compound, symmetry, case, functional, remark, "binding energy to the dislocation (positive if they attract, Fermi level at mid-gap, charge 0 at the core and +1 in the bulk) [eV]"
SiC, "F-43m, cubic", "Mo_Si at the C core of the 90° Shockley partial dislocation, Burgers vector 1/6⟨112⟩, line along ⟨110⟩, glide plane (111), core structure: glide set, with the double-period reconstruction, one defect per 12.3 Å of line", dielectric-dependent r²SCAN hybrid on r²SCAN geometries, the same calculation in r2SCAN missed its lab check in Si, 1.49